Calculated properties

| crystal | space group | theory | computed band gap [eV] |
|---|---|---|---|
| Cu₁₅Ir | P6̄m2 | DFT (LDA) | 0.00 |